Computed values

compound  space group  method  result
orthorhombic TiCuGa  Cmcm  r2SCAN  unscreened intraband plasma energy 3.62 eV; lowest bare plasma energy over all polarisations 2.18 eV; energy of the lowest plasmon mode 15.72 eV; solar absorptivity of the opaque material 45 %; luminous transmittance T_lum for a 10 nm thin film 19 %; spectral width of the hyperbolic regime 0.00 eV
Y2ScAgN  P4/mmm  r2SCAN  unscreened intraband plasma energy 2.56 eV; lowest bare plasma energy over all polarisations 2.05 eV; energy of the lowest plasmon mode 8.23 eV; solar absorptivity of the opaque material 56 %; luminous transmittance T_lum for a 10 nm thin film 34 %; spectral width of the hyperbolic regime 0.00 eV
cubic RhPdAs  F-43m  r2SCAN  unscreened intraband plasma energy 5.11 eV; energy of the lowest plasmon mode 16.56 eV; plasmonic quality factor −ε1/ε2 at 633 nm 0.39; solar absorptivity of the opaque material 44 %; luminous transmittance T_lum for a 10 nm thin film 39 %; average interband ε₂ between 800 and 2500 nm 23
orthorhombic YSc2S4  Cmcm  r2SCAN  unscreened intraband plasma energy 2.30 eV; lowest bare plasma energy over all polarisations 1.48 eV; energy of the lowest plasmon mode 1.41 eV; width of the transparent window on the high-energy side of the plasmon 0.00 eV; solar absorptivity of the opaque material 73 %; luminous transmittance T_lum for a 10 nm thin film 87 %
orthorhombic Sc3Sb2Te  Immm  r2SCAN+rVV10  unscreened intraband plasma energy 3.72 eV; lowest bare plasma energy over all polarisations 3.64 eV; energy of the lowest plasmon mode 16.09 eV; solar absorptivity of the opaque material 60 %; luminous transmittance T_lum for a 10 nm thin film 36 %; spectral width of the hyperbolic regime 0.00 eV
monoclinic La3Pd4Zn7  C2/m  r2SCAN  unscreened intraband plasma energy 3.56 eV; lowest bare plasma energy over all polarisations 2.85 eV; energy of the lowest plasmon mode 12.28 eV; plasmonic quality factor −ε1/ε2 at 633 nm 0.57; solar absorptivity of the opaque material 35 %; luminous transmittance T_lum for a 10 nm thin film 29 %
tetragonal Sc2Ru5SiB2  P4/mbm  r2SCAN  unscreened intraband plasma energy 3.80 eV; lowest bare plasma energy over all polarisations 2.75 eV; energy of the lowest plasmon mode 22.26 eV; solar absorptivity of the opaque material 46 %; luminous transmittance T_lum for a 10 nm thin film 35 %; spectral width of the hyperbolic regime 0.00 eV
rhombohedral VB3  R-3m  r2SCAN  unscreened intraband plasma energy 2.51 eV; lowest bare plasma energy over all polarisations 2.37 eV; plasmonic quality factor −ε1/ε2 at 633 nm 0.26; solar absorptivity of the opaque material 44 %; luminous transmittance T_lum for a 10 nm thin film 32 %; spectral width of the hyperbolic regime 0.00 eV
monoclinic Au8ZnAl2  C2/m  r2SCAN  unscreened intraband plasma energy 5.88 eV; lowest bare plasma energy over all polarisations 5.58 eV; plasmonic quality factor −ε1/ε2 at 633 nm 0.83; solar absorptivity of the opaque material 27 %; luminous transmittance T_lum for a 10 nm thin film 20 %; spectral width of the hyperbolic regime 0.00 eV
orthorhombic MgRuIn  Cmcm  r2SCAN  unscreened intraband plasma energy 3.58 eV; lowest bare plasma energy over all polarisations 3.18 eV; energy of the lowest plasmon mode 15.36 eV; solar absorptivity of the opaque material 52 %; luminous transmittance T_lum for a 10 nm thin film 25 %; spectral width of the hyperbolic regime 0.00 eV
Y6Mg23  Fm-3m  r2SCAN  unscreened intraband plasma energy 2.21 eV; energy of the lowest plasmon mode 11.19 eV; plasmonic quality factor −ε1/ε2 at 633 nm 0.43; solar absorptivity of the opaque material 29 %; luminous transmittance T_lum for a 10 nm thin film 22 %; average interband ε₂ between 800 and 2500 nm 62
orthorhombic Ca2PtP  Amm2  r2SCAN  unscreened intraband plasma energy 2.77 eV; lowest bare plasma energy over all polarisations 2.26 eV; energy of the lowest plasmon mode 12.99 eV; solar absorptivity of the opaque material 62 %; luminous transmittance T_lum for a 10 nm thin film 38 %; spectral width of the hyperbolic regime 0.00 eV
orthorhombic Rh3PdGa4  Pmmm  r2SCAN  unscreened intraband plasma energy 5.16 eV; lowest bare plasma energy over all polarisations 4.89 eV; energy of the lowest plasmon mode 19.40 eV; solar absorptivity of the opaque material 43 %; luminous transmittance T_lum for a 10 nm thin film 34 %; spectral width of the hyperbolic regime 0.00 eV
monoclinic TaNiP  P21/m  r2SCAN  unscreened intraband plasma energy 2.38 eV; lowest bare plasma energy over all polarisations 2.17 eV; energy of the lowest plasmon mode 22.54 eV; solar absorptivity of the opaque material 46 %; luminous transmittance T_lum for a 10 nm thin film 23 %; spectral width of the hyperbolic regime 0.00 eV
monoclinic Ca2LaNi4Ga2  C2/m  r2SCAN  unscreened intraband plasma energy 3.56 eV; lowest bare plasma energy over all polarisations 2.61 eV; energy of the lowest plasmon mode 12.13 eV; plasmonic quality factor −ε1/ε2 at 633 nm 0.25; solar absorptivity of the opaque material 40 %; luminous transmittance T_lum for a 10 nm thin film 29 %
monoclinic BaPd2In2  C2/m  r2SCAN  unscreened intraband plasma energy 4.36 eV; lowest bare plasma energy over all polarisations 3.29 eV; energy of the lowest plasmon mode 9.51 eV; plasmonic quality factor −ε1/ε2 at 633 nm 0.67; solar absorptivity of the opaque material 38 %; luminous transmittance T_lum for a 10 nm thin film 39 %
orthorhombic BiSc5Te4  Immm  r2SCAN+rVV10  unscreened intraband plasma energy 4.32 eV; lowest bare plasma energy over all polarisations 3.94 eV; energy of the lowest plasmon mode 16.84 eV; solar absorptivity of the opaque material 56 %; luminous transmittance T_lum for a 10 nm thin film 55 %; spectral width of the hyperbolic regime 0.00 eV
tetragonal V8Os  I4/mmm  r2SCAN  unscreened intraband plasma energy 5.74 eV; lowest bare plasma energy over all polarisations 5.06 eV; energy of the lowest plasmon mode 10.99 eV; solar absorptivity of the opaque material 38 %; luminous transmittance T_lum for a 10 nm thin film 16 %; spectral width of the hyperbolic regime 0.00 eV
orthorhombic Ni4GaB  Immm  r2SCAN  unscreened intraband plasma energy 3.80 eV; lowest bare plasma energy over all polarisations 3.02 eV; energy of the lowest plasmon mode 18.62 eV; plasmonic quality factor −ε1/ε2 at 633 nm 0.55; solar absorptivity of the opaque material 37 %; luminous transmittance T_lum for a 10 nm thin film 33 %
orthorhombic AgAl7  Fmmm  r2SCAN  unscreened intraband plasma energy 9.36 eV; lowest bare plasma energy over all polarisations 8.87 eV; energy of the lowest plasmon mode 15.67 eV; plasmonic quality factor −ε1/ε2 at 633 nm 1.1; solar absorptivity of the opaque material 13 %; luminous transmittance T_lum for a 10 nm thin film 9 %
IrAl3  Cmcm  r2SCAN  unscreened intraband plasma energy 3.97 eV; lowest bare plasma energy over all polarisations 2.86 eV; energy of the lowest plasmon mode 19.75 eV; solar absorptivity of the opaque material 49 %; luminous transmittance T_lum for a 10 nm thin film 19 %; spectral width of the hyperbolic regime 0.00 eV
monoclinic La3Zn7Ga4  C2/m  r2SCAN  unscreened intraband plasma energy 3.15 eV; lowest bare plasma energy over all polarisations 2.47 eV; energy of the lowest plasmon mode 13.10 eV; plasmonic quality factor −ε1/ε2 at 633 nm 0.17; solar absorptivity of the opaque material 37 %; luminous transmittance T_lum for a 10 nm thin film 17 %
tetragonal CaMg8Ag4  I4/mmm  r2SCAN  unscreened intraband plasma energy 5.18 eV; lowest bare plasma energy over all polarisations 5.05 eV; energy of the lowest plasmon mode 9.34 eV; plasmonic quality factor −ε1/ε2 at 633 nm 1.9; solar absorptivity of the opaque material 18 %; luminous transmittance T_lum for a 10 nm thin film 37 %
tetragonal Zr4Co3In16  P4/mmm  r2SCAN  unscreened intraband plasma energy 3.02 eV; lowest bare plasma energy over all polarisations 2.39 eV; energy of the lowest plasmon mode 12.89 eV; solar absorptivity of the opaque material 43 %; luminous transmittance T_lum for a 10 nm thin film 20 %; spectral width of the hyperbolic regime 0.00 eV